1. NaGeNbO5 (space group P21/c): r2SCAN band center of the strongest IR absorption 650 cm-1, intensity of the strongest IR band 2152 km/mol, summed IR intensity ΣI_IR 9170 km/mol, frequency of the highest polar LO mode 939 cm-1
2. SrPtIn (space group #62): r2SCAN average on-site force constant of Sr 70 N/m, average on-site force constant of Pt 72 N/m, average on-site force constant of In 87 N/m
3. Sr₃FeRhO₆ (space group #167), calculated at 300 K: r²SCAN+U lattice thermal conductivity κ_L in the a direction 4.6 W m⁻¹ K⁻¹, lattice contribution to the b-axis thermal conductivity 4.6 W m⁻¹ K⁻¹, κ_L along c 7.6 W m⁻¹ K⁻¹
4. Ba₃Zr₂O₇ (space group #139), holes: HSE06+SOC thermopower S with 1e+18 carriers/cm³ at 600 K 832 μV K⁻¹, thermopower S with 1e+19 carriers/cm³ at 600 K 634 μV K⁻¹, thermopower S with 1e+20 carriers/cm³ at 600 K 436 μV K⁻¹, thermopower S with 1e+21 carriers/cm³ at 600 K 242 μV K⁻¹
5. Zn₂GaTaN₄ (space group #31): r2SCAN (remark: signs depend on the cell's orientation) ionic Pockels coefficient r33 0.04 pm/V, ionic Pockels coefficient r51 -0.48 pm/V, ionic Pockels coefficient r13 -0.32 pm/V, ionic Pockels coefficient r23 -0.13 pm/V, ionic Pockels coefficient r42 -0.17 pm/V
6. Cu₃TiO₄ (space group #10): r²SCAN+U and HSE06 frequency of the highest polar LO mode 776 cm-1
7. YAgMgTe₃ (space group #11), holes: r²SCAN+SOC (remark: The undoped crystal's own electrons and holes change the coefficient by 10 μV/K or more up to 10¹⁸ per cm³ at 600 K and up to 10¹⁹ at 900 K, and the second set's often at heavier doping and lower temperature too. Those values, of which some even have their sign reversed, hang on the gap, and on giving electrons and holes the same relaxation time. r2SCAN usually makes a gap too narrow. HSE06 gives these bands a gap of 0.89 eV) thermopower S with 1e+18 carriers/cm³ at 600 K 509 μV K⁻¹, thermopower S with 1e+19 carriers/cm³ at 600 K 346 μV K⁻¹, thermopower S with 1e+20 carriers/cm³ at 600 K 181 μV K⁻¹, thermopower S with 1e+21 carriers/cm³ at 600 K 75 μV K⁻¹
8. Sb₂AsTe (space group #166): PBEsol+SOC electron-phonon resistivity at 300 K 19.0 μΩ·cm
9. pyrochlore Pt₂In₂O₇: r2SCAN rms atomic displacement of platinum per Cartesian direction at 298 K 0.044 angstrom, rms atomic displacement of indium per Cartesian direction at 298 K 0.065 angstrom, rms atomic displacement of oxygen per Cartesian direction at 298 K 0.067 angstrom
10. copper tantalum telluride (space group #215): r²SCAN+rVV10 average Cu vibrational frequency ω_av 138 cm-1, average Ta vibrational frequency ω_av 146 cm-1, average Te vibrational frequency ω_av 124 cm-1
11. Ba2Bi2O5 (space group P21/c): r2SCAN band center of the strongest IR absorption 197 cm-1, intensity of the strongest IR band 1309 km/mol, summed IR intensity ΣI_IR 7503 km/mol, frequency of the highest polar LO mode 625 cm-1
12. Gd₇YO₁₂ (space group #24), calculated at 300 K: r2SCAN lattice contribution to the thermal conductivity 9.1 W m⁻¹ K⁻¹, κ_L (isotopically pure) 9.2 W m⁻¹ K⁻¹, lattice thermal conductivity including grain-boundary scattering (100 nm grains) 4.2 W m⁻¹ K⁻¹, phononic thermal diffusivity 4.2 mm²/s, C_V 2.20 MJ/(m³ K), C_v-weighted anharmonic phonon linewidth as % of frequency 1.5
13. ordered HgSn₀.₅Si₀.₅P₂ (space group #82), calculated at 300 K: r2SCAN median mean free path Λ of thermal energy carriers 100 nm, median group velocity v_g of the heat carriers 2.0 km/s, median heat-carrier lifetime 46 ps
14. MgB₂C₂ (space group #64), holes: r²SCAN+SOC (remark: The undoped crystal's own electrons and holes change the coefficient by 10 μV/K or more up to 10¹⁸ per cm³ at 900 K, and the second set's often at heavier doping and lower temperature too. Those values hang on the gap, and on giving electrons and holes the same relaxation time. r2SCAN usually makes a gap too narrow. HSE06 gives these bands a gap of 1.85 eV) thermopower S with 1e+18 carriers/cm³ at room temperature 582 μV K⁻¹, thermopower S with 1e+19 carriers/cm³ at room temperature 386 μV K⁻¹, thermopower S with 1e+20 carriers/cm³ at room temperature 202 μV K⁻¹, thermopower S with 1e+21 carriers/cm³ at room temperature 73 μV K⁻¹
15. Cu₂MgSiTeSe₃ (space group #8), electron transport: r²SCAN+SOC thermopower S with 1e+18 carriers/cm³ at 600 K -371 μV K⁻¹, thermopower S with 1e+19 carriers/cm³ at 600 K -192 μV K⁻¹, thermopower S with 1e+20 carriers/cm³ at 600 K -100 μV K⁻¹
16. Ca₂Cu₃O₅ (space group #65): r2SCAN average Ca vibrational frequency ω_av 205 cm-1, average Cu vibrational frequency ω_av 224 cm-1, average O vibrational frequency ω_av 380 cm-1
17. SrBi2HfO6 (space group R3): r2SCAN optical permittivity ε_opt 5.02, lattice contribution to the permittivity ε_latt 29.2, RI 2.24, birefringence 0.066, optical reflectivity at photon energies below E_g 0.147, electronic polarizability 21.5 Å³ per formula unit
18. Y₂Be₂FeSi₂O₁₀ (space group #14): r²SCAN+U and HSE06 static dielectric constant κ 10.3
19. Mg₃Ta₆O₁₁ (space group #164), calculated at 300 K: r2SCAN lattice thermal conductivity κ_L in the a direction 19 W m⁻¹ K⁻¹, lattice contribution to the b-axis thermal conductivity 19 W m⁻¹ K⁻¹, κ_L along c 15 W m⁻¹ K⁻¹
20. WO3 (space group Pbcm), electrons: r²SCAN+SOC thermopower S with 1e+18 carriers/cm³ at room temperature -518 μV K⁻¹, thermopower S with 1e+19 carriers/cm³ at room temperature -322 μV K⁻¹, thermopower S with 1e+20 carriers/cm³ at room temperature -145 μV K⁻¹, thermopower S with 1e+21 carriers/cm³ at room temperature -22 μV K⁻¹
21. Sr₂PdTiO₆ (space group #87), electron transport: HSE06+SOC maximum S²σ/τ at room temperature for abs(S) ≥ 100 μV/K 24 ×10¹⁰ W/(m K² s)
22. Cu2GaAlS4 (space group I-42m): r²SCAN+SOC relaxation-time-normalized electrical conductivity of the undoped crystal parallel to the a axis at 900 K 0.0027 ×10¹⁸ per Ω m s, ratio of c-axis electrical conductivity to relaxation time at 900 K without doping 0.0018 ×10¹⁸ per Ω m s
23. TlMo₃Te₃ (space group #176), electron transport: HSE06+SOC thermopower S with 1e+18 carriers/cm³ at 900 K 1 μV K⁻¹, thermopower S with 1e+19 carriers/cm³ at 900 K 0 μV K⁻¹, thermopower S with 1e+20 carriers/cm³ at 900 K -3 μV K⁻¹, thermopower S with 1e+21 carriers/cm³ at 900 K -26 μV K⁻¹
24. BeGeN2 (space group Pna21): r2SCAN max. EO coefficient r_ij 0.63 pm/V, maximum electro-optic figure of merit n³r 7.11 pm/V, maximum electro-optic figure of merit n³r/ε (ε along the field) 0.73 pm/V